Calculated properties

According to scalar-relativistic r2SCAN, an isolated pair of neutral Mg atoms (lowest electronic state found, relative to the separate atoms) (remark: not checked against measurements) has an interaction energy (0.8 Å apart) of 98.09 eV, an interaction energy (0.9 Å apart) of 61.50 eV, an interaction energy (1 Å apart) of 40.46 eV, an interaction energy (1.1 Å apart) of 28.01 eV, an interaction energy (1.2 Å apart) of 20.37 eV and an interaction energy (1.3 Å apart) of 15.45 eV.
At the r2SCAN+rVV10 on rescaled r2SCAN geometries level, the point defect O_i in IrAl (Pm-3m, cubic) (most favorable position, O surrounded by 2 Al and 2 Ir atoms, supplied by H2O decomposition with H2 evolution) (remark: not checked against measurements; the real crystal is probably full of vacancies, unlike this ideal one) shows a solution energy (without zero-point energy) of 3.48 eV and a solution energy (with zero-point energy from r2SCAN) of 3.28 eV.